Computed values

the study of a defect (r²SCAN+rVV10, along one configuration coordinate) gives Al at the Si position in Be2SiS2Br4 in Ibam (remark: relaxed again to a volume 9% smaller than its try's) a RT width of the acceptor PL band of 0.20 eV.